Computed values

| Formula | Space group | System | Method | Remark | Result |
|---|---|---|---|---|---|
| Y4Ir7Ge6 | #229 | Sn substitutional on Ge (Sn_Ge), 16.7% Sn doping | v2-sregTM | - | density of states within about 0.4 eV of the Fermi level 0.368 states/eV per atom |
| BeHg3Te4 | #215 | neutral Be vacancy (V_Be), simulation box of 32 atoms | HSE06 | - | calculated widest gap near the Fermi level 0.909 eV; calculated gap between filled and empty levels 0.000 eV |
| Ni6SbTe2 | I4mm | (100) surface, 5.6 Å film | BEEF-vdW | doubtful: the cells may differ in a second way, such as a distortion that only some of them made, so their differences needn't come from the stated change | work function 4.75 eV |
| BaMgS2 | - | slab cut parallel to the (001) plane, thickness ≈ 9 Å, indices referred to the ordered cell, Sr substituted for the outermost Ba | r2SCAN | - | ionization potential 4.85 eV |
| Zr4Co7Ge6 | #229 | Fe substitutional on Co (Fe_Co) (6-fold site), 1/14 substitution | r2SCAN | - | lattice constant a 7.821 Å; mean distance from the doped site to its 6 nearest neighbours 2.499 Å; change in volume per atom -0.165 % |
| Na3AsSe3 | R3c | Sn substituting for As, 1 in 4 | PBE0 | - | calculated gap between filled and empty levels 1.638 eV; net spin moment of the cell 1 μB; largest spin moment on one atom 0.281 μB |
| Ta7Mo | P2/m | neutral Mo-on-Ta antisite (site 2 of 4), 32-atom cell, Ta-rich | r2SCAN | - | defect formation energy -0.05 eV |
| BaCoO2 | #152 | (10-10) facet, film 6.6 angstroms in thickness | HSE06 | - | largest spin moment on one atom 2.551 μB |
| Ta5NbN3 | #146 | neutral Nb vacancy (V_Nb), simulation box of 36 atoms | HSE12s | - | density of states within about 0.4 eV of the Fermi level 0.337 states/eV per atom |
| Ta6Zn7 | #166 | (10-11) facet, film 12.8 angstroms in thickness | HISS | doubtful: it includes the strain energy of another functional's geometry | surface energy 2.72 J/m² |
| ZrNbAl4 | #216 | Sc substitutional on Zr (Sc_Zr), 1/4 substitution | PBEsol+DMFT | - | largest lasting moment of a d shell in the paramagnet 0.091 μB; largest instantaneous moment of a d shell 1.749 μB |
| In4HgSeTe2 | #10 | neutral In vacancy (V_In) (next to 1 Hg, 2 Se and 3 Te), 32-atom supercell, referenced to the pure elements | PBEsol | - | defect formation energy 0.61 eV |
| LaCo4B4 | #86 | - | LDA | - | density of states within about 0.4 eV of the Fermi level 0.562 states/eV per atom |
| SnO | - | N substitutional on O (N_O) in a sheet, 25% N doping | PBEsol | - | density of states within about 0.4 eV of the Fermi level 0.437 states/eV per atom |
| In3Ga2P4Sb | Cm | - | PBEsol | without LO-TO splitting | top optical phonon 352 cm⁻¹ |
| tetragonal perovskite CsSrCl3 | - | (100) facet, film 11.6 angstroms in thickness | MS1 | - | ionization potential 6.98 eV |
| TaNbCN | #156 | - | r2SCAN | - | lattice constant a 3.026 Å; lattice constant c 16.46 Å |
| HfNb2C3 | P-3m1 | - | r2SCAN | - | lattice constant a 3.207 Å; lattice constant c 7.838 Å |
| Zr3Au2Zn4 | #12 | (001) facet, film 7.0 angstroms in thickness | r2SCAN+SOC | - | work function 4.12 eV |
| PdNb2TeSe5 | #8 | - | r2SCAN+rVV10 | - | volume 23.1 Å³ per atom |
| MnIr3Al2 | P-3m1 | Hg substituting for Al, 1 in 12 | r2SCAN+rVV10 | - | density of states within about 0.4 eV of the Fermi level 0.340 states/eV per atom; spin polarisation near the Fermi level 54.50 %; largest spin moment on one atom 3.793 μB |
| CaMgAgGa | #216 | (110) facet, film 4.9 angstroms in thickness | HSE06 | - | work function 3.05 eV |
| K2LaReN4 | I-4 | - | PBEsol | - | volume 19.9 Å³ per atom |
| Cd3Hg2Se2S3 | Imm2 | - | PBEsol | - | energy of mixing from Cd3Hg2Se5 and Cd3Hg2S5 in the Imm2 structure 8.203 meV/atom |